Formula & Space group & System & Functional & Remark & Result \\
\hline
Heusler SnPd$_{2}$Y & - & at a pressure of 5 GPa & r2SCAN meta-GGA & without LO-TO splitting & highest zone-center phonon frequency 184 cm-1 \\
Sc$_{4}$Pb$_{3}$O$_{9}$ & R$\bar{3}$, no. 148 & fixed Ba$_{3}$Sc$_{4}$O$_{9}$ cell & HSE06 hybrid DFT & - & calculated band gap 3.34 eV \\
AgCuFr$_{2}$O$_{4}$ & Amm2, no. 38 & +2% uniaxial strain parallel to [100] & r2SCAN meta-GGA & - & volume 24.6 Å³/atom \\
MgHgO2 & R-3m & at 16 GPa & HSE06 hybrid DFT & - & lattice constant a 3.040 Å; lattice constant c 17.81 Å; density 8.979 g/cm³; mean distance to the nearest neighbour 1.970 Å; change in volume -11.97 % \\
Sc4PSe3 & Pm-3m & -1% biaxial strain in the (111) plane & TM & - & volume 19.4 Å³/atom \\
AuAgIr$_{2}$Y$_{4}$C$_{2}$ & I4/mmm, no. 139 & - & HSE06 hybrid DFT & - & density of states within about 0.2 eV of the Fermi level 0.235 states/eV per atom \\
GaIn$_{2}$Ca$_{3}$ & Cmmm, no. 65 & - & GGA-PBEsol & without LO-TO splitting & highest zone-center phonon frequency 197 cm-1 \\
V$_{2}$GaInAs$_{4}$ & Amm2, no. 38 & - & MACE-MPA-0 (machine-learned potential) & - & formation energy 0.02 eV/atom \\